As measured, SnS2 (P-3m1) has an electron affinity of 4.24 eV. Within TASK, a sheet of SnS2 (R-3m) (1 layer) is found to have an E_vac − E_CBM of 4.79 eV.

Within r2SCAN+SOC, SrAuZn3 (I4mm, tetragonal) is found to have a mean atomic volume of 20.5 Å³/atom.

A Cl-on-O substitution (ClO) in Na2LaO6I (R-3, rhombohedral) (1/18 substitution) was studied in HSE06, where its cell parameter along the c axis equals 14.75 angstrom and its lattice volume change on a per-atom basis equals 5.000 %.

Within r2SCAN+SOC, Pt3Cu2 (P4/m) is found to have a D(E) averaged from about 0.2 eV below to about 0.2 eV above EF of 0.876 states/eV per atom.

Within r2SCAN+rVV10, a P-on-Se substitution (PSe) (site 2 of 2) in ordered WSe0.5Te1.5 (Cm, monoclinic) (1/4 substitution) is found to have a unit cell dimension a of 28.35 angstrom, a unit-cell parameter b of 3.485 angstrom, a cell parameter along the c axis of 6.028 angstrom, an average bond length at the dopant site (3 nearest neighbors) of 2.395 angstrom and a lattice volume change on a per-atom basis of -0.916 %.

A Na-on-Nb substitution (NaNb) (12-fold site) in Nb5Te4 (I4/m, tetragonal) (1/15 substitution) was studied in optB88-vdW (remark: doubtful: it includes the strain energy of another functional's geometry), where its substitution energy equals 1.97 eV.

A nanosheet of PbSnTe2 (Amm2, orthorhombic) (1-layer) was studied in r2SCAN+rVV10, where its cleaving energy equals 0.43 J m-2.

Within LDA, a neutral F vacancy (site 3 of 4) in KSb4F13 (I-4) (36-atom cell) is found to have a calculated largest gap near EF of 2.494 eV and a calculated HOMO-LUMO energy gap ΔEHL of 0.841 eV.

Within OFR2, BaAl2Si2 (I4/mmm, tetragonal) is found to have a D(E) averaged from about 0.4 eV below to about 0.4 eV above EF of 0.253 states/eV per atom.

Within r2SCAN, a Br-on-Se substitution (BrSe) in ScAuSnS2Se (Cmcm, orthorhombic) (1/6 substitution) is found to have a unit cell dimension a of 3.863 angstrom, a unit-cell parameter b of 14.33 angstrom, a cell parameter along the c axis of 10.21 angstrom, an average bond length at the dopant site (4 nearest neighbors) of 2.882 angstrom and a lattice volume change on a per-atom basis of 0.027 %.

Within rVV10, Ta9As2Te16 (P1, triclinic) (far configuration) (remark: doubtful: the cells may differ in a second way, such as a distortion that only some of them made, so their differences needn't come from the stated change) is found to have an E_int of the pair (< 0 for attraction) of 0.152 eV.

Within HSE06, KRhSeS (C2/m) is found to have a mean atomic volume of 21.5 Å³/atom.